* L10 PdMn (#123), +0.5% biaxial strain in the (001) plane: DFT (PBEsol) density of electronic states g(E) within roughly 0.4 eV on either side of the Fermi level 0.526 states/eV per atom, highest Γ-point phonon frequency of the simulation cell 223.4 1/cm, highest spin moment of any atom 3.726 Bohr magnetons, energy difference ΔE with respect to the unstrained lattice 0.329 meV/atom, mean biaxial stress (tension positive) 0.794 GPa; vs observed: unstrained PdMn (CuAuI type, P4/mmm): ordered moment = 4.4 μB (for Mn, 298 K, neutron diffraction)
* orthorhombic GaAlIn2Sc8 (#44): DFT (PBEsol) density of electronic states g(E) within roughly 0.4 eV on either side of the Fermi level 1.149 states/eV per atom, Hill shear modulus 43.25 GPa, polycrystalline Young's modulus (Hill) 108.6 GPa, highest Γ-point phonon frequency of the simulation cell 278.5 1/cm, excess enthalpy over a mechanical mixture of P-6m2 Sc4InAl and P-6m2 Sc4InGa -1.954 meV/atom, Hill-averaged Poisson ratio 0.256
* trigonal MoNb5CN5 (#156): r2SCAN+rVV10 density of electronic states g(E) within roughly 0.4 eV on either side of the Fermi level 0.241 states/eV per atom
* rhombohedral Au6TeO6 (#148): AM05 density of electronic states g(E) within roughly 0.4 eV on either side of the Fermi level 0.281 states/eV per atom
* tetragonal BiInMg2 (#123): DFT (r2SCAN) density of electronic states g(E) within roughly 0.4 eV on either side of the Fermi level 0.335 states/eV per atom
* monoclinic MoTaB2 (#5): rev-vdW-DF2 density of electronic states g(E) within roughly 0.4 eV on either side of the Fermi level 0.358 states/eV per atom
* orthorhombic Ga2Zr2La (#69): DFT (r2SCAN) density of electronic states g(E) within roughly 0.4 eV on either side of the Fermi level 1.078 states/eV per atom, highest Γ-point phonon frequency of the simulation cell 218.5 1/cm
* trigonal Hf2NbTa3C6 (#156): DFT (r2SCAN) density of electronic states g(E) within roughly 0.4 eV on either side of the Fermi level 0.280 states/eV per atom